DFT-LDA predicts that Si5CGe4 (Cm) has a density of states within about 0.2 eV of the Fermi level of 0.051 states/eV per atom.
HISS gives the (100) surface of CaMgSb (I4/mmm) (6.6 Å film) a density of states within about 0.2 eV of the Fermi level of 0.320 states/eV per atom.